La$_{3}$YFe$_{4}$O$_{12}$ (Im$\bar{3}$m) was studied in PBEsol, where its net magnetic moment equals 0.59 μB/atom.